DFT results

Calculations on a chemisorbed atomic O layer on the Pd(111) surface (O areal density 10.1 atoms nm⁻²) with rev-vdW-DF2 (remark: this method missed its lab check on pure metals) yield a mean adsorption energy per O atom (O taken from gaseous H2O minus H2, negative if exothermic) of 1.49 eV. With r2SCAN+rVV10 on rescaled rev-vdW-DF2 geometries, we obtain for a layer of atomic O on stepped Rh(211) (O areal density 5.6 atoms nm⁻²) (remark: the same calculation in rev-vdW-DF2 missed its lab check on pure metals; the slab may have a lower magnetic state) a mean adsorption energy per O atom (O taken from gaseous H2O minus H2, negative if exothermic) of 0.26 eV. With BEEF-vdW on rescaled rev-vdW-DF2 geometries, we obtain for a chemisorbed atomic O layer on the Pt(111) surface (O areal density 14.8 atoms nm⁻²) (remark: the same calculation in rev-vdW-DF2 missed its lab check on pure metals; metastable, as a structure with a displaced host atom lies over 1 eV lower) a mean adsorption energy per O atom (O taken from gaseous H2O minus H2, negative if exothermic) of 2.21 eV.